{"formula": "orthorhombic As2 Ca1 Cu2 Mg1", "sg": "Pnnm", "xc": "r2SCAN meta-GGA", "bulk modulus B [GPa]": 72}